Al2CrV2O11 [No. 8], element: Li | the filling of voids (a learned potential's choice of filling) | inserted Li per f.u. 1